First-principles data

## Rb3CdPu2O9 (Cm)
DFT (r2SCAN) results
nearest-neighbour bond length d(Pu–O): 1.92 angstrom
nearest-neighbour bond length d(Cd–O): 2.22 angstrom
nearest-neighbour bond length d(Rb–O): 2.94 angstrom